First-principles data

Formula	Theory	Energy change in the hop [eV]	Migration barrier [eV]
S hopping along Si¹⁺-O-Si⁴⁺ at a Si(110)/SiO2 interface, model C (across 10: Si-O-Si 135°)	PET-MAD (a learned potential)	0.206	0.781
Ga diffusion via the O-Sc-O path around site 2 in thick SiO$_2$/Si(001) interface model C (Sc on a Si⁴⁺ site, Si-O-Si bond angles of 129° and 114°)	PET-MAD (a learned potential)	0.110	0.447